Simulation summary

An oxygen–titanium divacancy (V_{O}–V_{Ti}) in rutile titanium(IV) oxide (P4_2/mnm) (charge -1, spin 1/2, about C1 symmetry, nucleus: Ti with 6 O at 1.84 to 2.15 Å, 3.23 Å from the atom with the most spin) was studied in HSE06 hybrid DFT (remark: this charge is never the stable one), where its ⁴⁷Ti hyperfine matrix eigenvalue with the smallest absolute value equals 0.40 MHz, its ⁴⁷Ti principal hyperfine coupling constant (intermediate in magnitude) equals 0.72 MHz, its largest-magnitude principal value of the ⁴⁷Ti hyperfine tensor equals 0.88 MHz and its core spin-polarisation contribution to the ⁴⁷Ti Fermi contact term equals -0.06 MHz.